Formula & System & Theory & Remark & Quadrupole coupling C_Q of ⁷¹Ga [MHz] \\
\hline
InGaZnO4 in the amorphous phase & Ga atom (bonded to 5 O at 1.84 to 2.02 Å), undefected host, quenched structure no. 4 & LAK on r2SCAN geometries & such values missed their lab check; a learned potential made the glass & -14.9 \\